Ca₂Pd₃CuSb₄ (P-4m2, tetragonal) was studied in r2SCAN, where its computed E_gap equals 0.00 eV. Within r2SCAN, SrCo₂Si₂ (Cmcm, orthorhombic) is found to have an avg. Bader vol. (Sr) of 19.7 Å^3, an avg. Bader vol. (Co) of 16.6 Å^3 and an avg. Bader vol. (Si) of 19.4 Å^3. RbAuZrS₃ (P2₁/m, monoclinic) was studied in r2SCAN+rVV10, where its magnitude of the Zr quadrupole coupling constant equals 19.4 MHz and its highest ν_NQR(Zr) equals 5.23 MHz. Within HSE06, Na₄MnCl₆F (I-4m2, tetragonal) is found to have a computed E_gap of 1.60 eV. Within r2SCAN, Ti2SnC MAX phase (P63/mmc) is found to have an imaginary part of the dielectric constant due to interband transitions at 0.5 eV of 29, an imaginary part of the dielectric constant due to interband transitions at 0.75 eV of 43, an imaginary part of the dielectric constant due to interband transitions at 1 eV of 22, an imaginary part of the dielectric constant due to interband transitions at 1.25 eV of 17, an imaginary part of the dielectric constant due to interband transitions at 1.5 eV of 17 and an imaginary part of the dielectric constant due to interband transitions at 2 eV of 17. Within r2SCAN+U, MnBPO₄(OH)₂ (P3₂21, trigonal) is found to have a NN H–O separation of 0.97 Å, a NN B–O separation of 1.45 Å, a NN P–O separation of 1.52 Å and a NN Mn–O separation of 2.15 Å. Within r2SCAN, Y₅Ru₂Pt (I4/mcm, tetragonal) is found to have a density of states at the Fermi level with spin-orbit coupling of 0.81 per eV per atom and a binding energy per atom relative to free atoms (SOC included) of 5.28 eV atom⁻¹. NaInGa₂I₄ (P2/m, monoclinic) was studied in r2SCAN+rVV10, where its convex hull distance ΔE_hull equals 103 meV per atom, its cohesion energy equals 2.56 eV atom⁻¹, its crystal density equals 4.54 g cm⁻³ and its energy of formation including the spin-orbit interaction equals -0.590 eV atom⁻¹.